DFT results

We ran mBEEF on Zn substituting for Bi in Ba2BiNbO6 in C2/m (1 in 4) (remark: doubtful: it includes the strain energy of another functional's geometry) and found that its ΔE_sub is 0.13 eV.